DFT results

r²SCAN+rVV10 run on a rearranged form of bare C54-TiSi2(001), after adsorbing 11.5 O per nm², 1.57 nm² cell (remark: a rebuilt layer, which a real surface needn't reach; from a provisional projection; r2SCAN+rVV10's magnetism here may be an artefact) finished: mean ICOHP of the intact back bonds to Si, Ti before the modification (surface Si bonded to 1 O of the added atoms) = -2.51 eV, mean ICOHP of the intact back bonds to Si, Ti after the modification (surface Si bonded to 1 O of the added atoms) = -2.38 eV